When Pb₂HfGeO₈ (Cmmm) is calculated with PET-OMAD-S (machine-learned potential), the compression modulus is 168 GPa.
When NbS₂Cl₂ (C2/m) (on the lattice of NbSe2Cl2) is calculated with r2SCAN+D3(BJ), the calculated energy band gap is 1.63 eV. When unstrained NbS2Cl2 (C2/m) is measured, the band gap is 1.89 eV (single crystal, 298 K, indirect, optical absorption).
We ran HSE06+D3 on ZrHf₂SSe₅ (Cm) (-1% biaxial strain in the (001) plane) and found that its calculated lowest direct band-gap energy E_dir is 1.984 eV, its strain energy per atom is 2.420 meV/atom and its average of the two in-plane principal stresses (tension taken as positive) is -1.466 GPa.
When BaHfAs2O8 (C2/m) is calculated with r2SCAN+D3(BJ)-ATM, the lowest optical phonon frequency at Γ (imaginary shown as negative) is 28.90 1/cm, the relative permittivity ε_r (electronic contribution, averaged over directions) is 3.063 and the directionally averaged long-wavelength refractive index is 1.750.